At the DFT (PBEsol) level, CrN [I4/mmm] (-4.5% biaxial strain in the (001) plane) shows a strain normal to the (001) plane of 1.773 %.